| crystal | system | method | remark | result |
|---|---|---|---|---|
| an interstitial H2 molecule in amorphous In-Ga-Zn oxide (In:Ga:Zn = 5:1:3) | mean over sites beside voids, Fermi level at the conduction band minimum, against H2 gas | HISS | a learned potential made the glass; not checked against measurements | formation energy of the 0 charge state without dissociation of H2 0.26 eV |
| substitutional F at the O site in a-InGaZnO with In:Ga:Zn = 5:1:6 | at an O site originally bonded to Zn at 1.91 Å, Zn at 1.93 Å, Zn at 1.94 Å, Zn at 1.98 Å, Fermi level at the conduction band minimum, against ½F2 and ½O2 | DD-PBE0 | a learned potential made the glass; not checked against measurements; one site in one model | defect formation energy E^f[X^q] for q = +1 -0.68 eV; defect formation energy E^f[X^q] for q = -1 -0.20 eV |
| CCHC adsorbed on Rh(111) with an N precoverage of 4.0 nm⁻² | 1.01 nm² cell | rev-vdW-DF2 | this method missed its lab check on clean surfaces | formation energy referenced to gas-phase CH4 and H2 4.40 eV; change in E_ads with respect to the pristine surface (positive = less strongly bound) 0.55 eV |
| CH2NH2/Mo(321) adsorption system | - | r2SCAN+rVV10//rev-vdW-DF2 | the same calculation in rev-vdW-DF2 missed its lab check | formation energy E_f with respect to gaseous CH4, NH3 and H2 -0.31 eV |
| SiCl2SiCl3 adsorbed on Si-terminated C54-TiSi2(111) | - | optB88-vdW//rev-vdW-DF2 | the same calculation in rev-vdW-DF2 missed its lab check | formation energy E_f with respect to gaseous HCl, SiH4 and H2 -5.35 eV |
| CoCl adsorbed on Co/Si-terminated CoSi(100) precovered with 15.4 Si per nm² | 1.17 nm² cell | rev-vdW-DF2 | this method missed its lab check on clean surfaces | formation energy, ΔE_form, using solid Co, HCl gas and H2 gas as references -1.34 eV; change in E_ads with respect to the pristine surface (positive = less strongly bound) -0.51 eV |
| Rh(CH3C(O)CHC(CH2)O)(acac)2 adsorbed on Si-terminated MnP-type RhSi(011) (axes b < a < c) | acac: acetylacetonate | rev-vdW-DF2 | this method missed its lab check | ΔEf [Rh(s), CH4(g), H2O(g), H2(g) reference] 13.31 eV |
| CH3C(ads) on nitrogen-terminated ε-TaN(10-11) | - | RPBE//rev-vdW-DF2 | the same calculation in rev-vdW-DF2 missed its lab check | formation energy referenced to gas-phase CH4 and H2 1.42 eV |